Computed values

Nb1 Se2 Te6 W3 (Pm, #6)
functional: r²SCAN+D3(BJ)
density ρ: 8.698 g/cm³
average distance from each atom to its closest neighbor: 2.679 Å
a-axis lattice constant: 6.289 Å
lattice parameter b: 3.446 Å
unit-cell parameter c: 13.86 Å
conventional-cell β: 94.73 degrees